First-principles data

Task: estimate the r²SCAN result for tetragonal IrCoYB₂ [I-4m2].
Answer: field gradient Vzz (Co) 0.45 ×10²¹ V/m², quadrupole coupling size (Co) 4.53 MHz and highest NQR line (Co) 0.971 MHz

Q: What does r²SCAN give for hexagonal PbAuLa [P6₃/mmc]?
A: The field gradient Vzz (Au) is 26.1 ×10²¹ V/m² and the field gradient's asymmetry (Au) is 0.00.

Task: estimate the r²SCAN result for the 197Au Mössbauer spectrum of Au2ZnGa2 [P63/mmc].
Answer: quadrupole splitting (Au) -2.51 mm/s, field gradient Vzz (Au) -23.6 ×10²¹ V/m² and field gradient's asymmetry (Au) 0.00

Task: estimate the r²SCAN result for the 197Au Mössbauer spectrum of tetragonal Sn₂AuPdBa [P4/nmm].
Answer: quadrupole splitting (Au) -0.15 mm/s, field gradient Vzz (Au) -1.41 ×10²¹ V/m² and field gradient's asymmetry (Au) 0.00

Q: What does r²SCAN give for tetragonal Pt₂Ca₂Sr [P4/mbm]?
A: The field gradient Vzz (Pt) is -18.9 ×10²¹ V/m² and the field gradient's asymmetry (Pt) is 0.68.

Task: estimate the r2SCAN+rVV10 with HSE06 band edges result for Nb on V's site in VO(PO4) [P4/n] (in the growth that favours it most).
Answer: formation energy with Fermi level at valence band top (charge 0) 0.62 eV

Task: estimate the r²SCAN result for orthorhombic Ga₂CoBa [Cmcm].
Answer: Neel temperature 169 K, Curie Weiss temperature -201 K and fastest magnon speed 52 km/s

Q: What does HSE06+SOC give for orthorhombic SnS [Pnma]?
A: The undoped Seebeck coefficient (300 K) is -108 μV/K.

Task: estimate the r2SCAN+SOC result for p-type carriers in monoclinic Ga₂Ba₃Sb₄ [C2/m] (remark: The undoped crystal's own electrons and holes change the coefficient by 10 μV/K or more up to 10²⁰ per cm³ at 300 K, up to 10²¹ at 600 K and up to 10²¹ at 900 K, and the second set's often at heavier doping and lower temperature too. Those values, of which some even have their sign reversed, hang on the overlap, and on giving electrons and holes the same relaxation time. r2SCAN can close a real gap. HSE06 gives these bands no gap).
Answer: Seebeck coefficient at 600 K (doping 1e+20 per cm³) 8 μV/K

Task: estimate the r²SCAN result for monoclinic CaH₂P₂O₇ [C2/c] (at a temperature of 600 K).
Answer: frequency below which heat is carried in 100 nm grains (90%) 242 cm-1

Task: estimate the r2SCAN+SOC result for orthorhombic Pt₆Fe₅Ta [Cmmm].
Answer: orbital moments (spins along a, Ta) -0.044 μB

Q: What does r2SCAN+rVV10 give for Ba6PtP2 [C2/m]?
A: The resistivity times mean free path along worst axis is 216 ×10⁻¹⁶ Ω m².

Q: What does r²SCAN give for the 197Au Mössbauer spectrum of MgPd3Au2 [P-62m]?
A: The quadrupole splitting (Au) is -1.14 mm/s, the field gradient Vzz (Au) is -10.8 ×10²¹ V/m² and the field gradient's asymmetry (Au) is 0.00.

Q: What does r2SCAN+rVV10 give for triclinic In₆HgTe₄ [P-1]?
A: The field gradient Vzz (Hg) is -36.3 ×10²¹ V/m², the field gradient's asymmetry (Hg) is 0.66, the quadrupole coupling size (Hg) is 340 MHz and the highest NQR line (Hg) is 182 MHz.

Q: What does r²SCAN give for AgGe2As3 [Cc]?
A: The rms displacement at 298 K (As, a) is 0.101 Å, the rms displacement at 298 K (As, b) is 0.101 Å and the rms displacement at 298 K (As, c) is 0.106 Å.

Q: What does r²SCAN give for orthorhombic AlCuSr₂ [Amm2]?
A: The plasma frequency is 3.01 eV, the rms Fermi velocity is 4.99 ×10⁵ m/s, the resistivity times mean free path is 29.3 ×10⁻¹⁶ Ω m², the lowest plasma frequency is 1.62 eV, the highest plasma frequency is 4.67 eV and the resistivity times mean free path along best axis is 13.2 ×10⁻¹⁶ Ω m².

Task: estimate the r²SCAN result for hexagonal BaSi₃ [P6₃/mmc].
Answer: daylight through a 10 nm film 25 %

Q: What does r2SCAN with HSE06 band edges give for Co on Hf's site in HfAs2O7 [P21/c] (in the growth that favours it most) (remark: further charges may be stable)?
A: The formation energy with Fermi level in mid gap is 1.79 eV.

Task: estimate the r²SCAN result for triclinic MnPb₂CsBr₈ [P-1].
Answer: Curie temperature 167 K, spin wave stiffness 162 meV Å² and exchange stiffness 0.66 pJ/m

Q: What does r2SCAN with HSE06 band edges give for Ba on Pd's site in BaPd(PO4)2 [C2/m] (in equilibrium with the phases into which the crystal would decompose) (remark: further charges may be stable)?
A: The formation energy with Fermi level in mid gap is 4.76 eV.

Task: estimate the r²SCAN result for Sr4RhGe [C2/c].
Answer: energy of formation -0.38 eV per atom

Task: estimate the r2SCAN+SOC result for orthorhombic RhNiCoTa [Pmmm].
Answer: orbital moments (spins along a, Ni) 0.003 μB

Q: What does r2SCAN+SOC give for hexagonal Co₂Zr [P6₃/mmc]?
A: The orbital moments (spins along c, Zr) is -0.023 μB and the orbital moments (spins along a, Zr) is -0.022 μB.

Task: estimate the r2SCAN with HSE06 band edges result for substitutional Nb on the Hf site in triclinic TiHf₇O₁₆ [P1] (1a (0.48, 0.48, 0.5)) (remark: further charges may be stable).
Answer: classical barrier to nonradiative capture (hole capture at charge 0) 4.65 eV